Calculated properties

r2SCAN predicts that an In atom (bonded to 5 O; 2.58 Å from the defect) at interstitial H (charge -1; as a hydroxyl; nearest metals Zn at 2.4 Å, In at 2.6 Å, In at 2.6 Å, In at 2.9 Å and Zn at 3.2 Å) in InGaZnO4 in a low-density amorphous state at 4.75 g/cm³ (remark: not checked against measurements; a learned potential made the glass; it may ionize in a larger cell; metals trap two of the electrons, and in HSE06 such forms are almost never as stable as charge +1; without the cell's charged background, about 0.2 eV higher per unit of positive charge; with the core hole its sign may differ) has an initial-state In 1s binding energy relative to the average for indium in the defect-free film of 0.35 eV and an initial-state indium 1s core-electron binding energy minus that of the same atom without the defect of 0.09 eV.